reaction NiHCl* + H* → NiCl* + H2* on the Ni(111) surface by r2SCAN+rVV10//rev-vdW-DF2 (remark: this method puts whole depositions too far uphill) => ΔE_rxn (species adsorbed separately) 1.06 eV
N-decorated V_O near the interface between the (100) face of orthorhombic HfO2 and amorphous SiO2, depth into orthorhombic HfO2 from interface 1: 0.7 Å by HSE06 (remark: one site in one model; a metastable level; the defect moves or rebonds away from this site; a nearby site is lower; a lower state of another sort isn't counted; includes a wider rearrangement of the stack; its depth differs with its charge; this method missed its lab check) => (+5/+4) charge transition level above the VBM of orthorhombic HfO2 2.17 eV